monoclinic ZrO<sub>2</sub>, La-Ti pair (La<sub>Zr</sub>–Ti<sub>Zr</sub>), charge 0, spin 1/2, about C1 symmetry, nucleus: Zr with 7 O at 2.01 to 2.35 Å, 2.16 Å from the atom with the most spin | r²SCAN on HSE06 geometries (remark: a lower, rearranged state exists; the isotropic part lacks core polarization; in a test radical the isotropic part was over 25% off the all-electron value) | axial ⁹¹Zr hyperfine coupling b (A∥ = a + 2b) -0.81 MHz